Formula & Symmetry & Theory & net magnetization [μ_B/atom] \\
\hline
Ca2SbH2 & I4/mmm & r²SCAN & 0.00 \\